DFT results

When a selenium substitutional on sulfur (Se_S) (3-fold site) in orthorhombic diantimony trisulfide (1 in 24) is calculated with rev-vdW-DF2, the computed widest gap near the Fermi level is 1.189 eV and the computed gap between filled and empty levels is 1.189 eV. Measurements on undoped Sb2S3 (stibnite, Pnma) find a band gap of 1.72 eV.